## Sn3S2Se4 (C2/m), C2/m order with 44% unlike pairs
r2SCAN+rVV10 results
remark: doubtful: it includes the strain energy of another functional's geometry
total energy minus that of the C2/m configuration in which 56% of pairs are unlike: -0.492 meV/atom